[rigid-ion Morse (force field)] rutile SnO2, (110) biaxial strain, ε = -1.2%: wavenumber of the lowest-lying optical phonon at the Brillouin zone centre (negative if imaginary) = 161.6 cm⁻¹